At the OFR2 level, the Sn_{Ta} defect in Al₂TaZn in P4/mmm (substitution level 1/8) (remark: doubtful: it includes the strain energy of another functional's geometry) shows a ΔE_sub of 2.39 eV.

At the DFT-HSE06 level, the Fe_{Bi} defect (9-fold site) in Bi₃La₇N₂ in I4/mmm (substitution level 1/6) (remark: doubtful: it includes the strain energy of another functional's geometry) shows a ΔE_sub of 5.00 eV.

At the BEEF-vdW level, the Ti_{Ca} defect (20-fold site) in CaGaNi₂ in C2/m (substitution level 1/9) (remark: doubtful: it includes the strain energy of another functional's geometry) shows a ΔE_sub of 1.26 eV.

At the MS1 level, the Bi_{Te} defect (next to 1 As and 2 Sb) in AsSbTe₃ in Pnma (substitution level 1/24) (remark: doubtful: it includes the strain energy of another functional's geometry) shows a ΔE_sub of 0.70 eV.

According to DFT (LDA), the In_{Pb} defect (next to 6 Te) in Pb₃SeSn₃Te₅ in P2/m (substitution level 1/6) has a ΔE_sub of 0.21 eV.

According to DFT-PBEsol, the Co_{Cu} defect in CsCu₄S₃ in P4/mmm (substitution level 1/16) has a ΔE_sub of 0.21 eV.

At the r²SCAN+SOC level, Au substituting for Cu in TiAgCu4 in F-43m (1 in 16) (remark: doubtful: it includes the strain energy of another functional's geometry) shows a ΔE_sub of -0.07 eV.

According to r²SCAN+SOC, the W_{Nb} defect in Co₆NbTi in P6̄m2 (substitution level 1/6) (remark: doubtful: it includes the strain energy of another functional's geometry) has a ΔE_sub of 0.24 eV.

At the optPBE-vdW level, the Ni_{Al} defect in Al₂Pt₃Zr in P6₃/mmc (substitution level 1/12) (remark: doubtful) shows a ΔE_sub of 1.35 eV.

According to r²SCAN+rVV10, the Te_{S} defect (site 6 of 7) in Ag₄CdGe₂S₇ in Cc (substitution level 1/14) has a ΔE_sub of 0.71 eV.

At the DFT-r2SCAN level, the Cl_{O} defect in OPScSr in Pmc2₁ (substitution level 1/8) shows a ΔE_sub of 3.59 eV.

According to DFT-r2SCAN, the Sb_{Sn} defect in IrNb₆Sn in Pm3̄ (substitution level 1/4) has a ΔE_sub of -0.13 eV.

At the DFT-r2SCAN level, the As_{S} defect (site 1 of 2) in AgAuS₄ in P2/c (substitution level 1/16) shows a ΔE_sub of 0.58 eV.

At the DFT-PBEsol level, Au substituting for Ni in PtPd4Ni4 in I4/mmm (1 in 12) shows a ΔE_sub of 0.23 eV.

At the DFT-r2SCAN level, Pb substituting for Mg in MgLaCuGa in F-43m (1 in 8) shows a ΔE_sub of 0.15 eV.

According to SOGGA, Ga substituting for Al (8-fold site) in HfNi4Al3 in R-3m (1 in 12) has a ΔE_sub of 0.45 eV.

At the DFT-PBEsol level, the Si_{Al} defect in AlNi₄ in C2/m (substitution level 1/6) shows a ΔE_sub of -0.25 eV.

According to DFT-r2SCAN, the Al_{Ga} defect (8-fold site) in Ga₃Ti₄V in I4/mmm (substitution level 1/12) has a ΔE_sub of 0.19 eV.

At the AM05 level, the Ag_{Mg} defect (site 1 of 2) in Cd₃Mg₃S₈Zn₂ in P4̄ (substitution level 1/6) (remark: doubtful: it includes the strain energy of another functional's geometry) shows a ΔE_sub of 3.40 eV.

At the WC level, the Sc_{Al} defect (6-fold site) in δ-Al₃Ni₂ in P3̄m1 (substitution level 1/18) (remark: doubtful: it includes the strain energy of another functional's geometry) shows a ΔE_sub of 0.69 eV.

According to DFT-PBEsol, the Te_{Cu} defect (site 1 of 2) in enargite-type copper thiophosphate (substitution level 1/12) has a ΔE_sub of 2.89 eV.

At the DFT-HSE06 level, Ca substituting for Au in Nb3Au2 in I4/mmm (1 in 10) shows a ΔE_sub of 1.46 eV.

At the MACE-MPA-0 (machine-learned potential) level, the Cl_{C} defect (site 2 of 2) in C₆HfNb₂Ti₃ in C2/m (substitution level 1/18) shows a ΔE_sub of 1.10 eV.

According to SevenNet-l3i5 (machine-learned potential), the Pd_{Au} defect in Au₂Cu₁₃ in P1̄ (substitution level 1/4) has a ΔE_sub of -0.37 eV.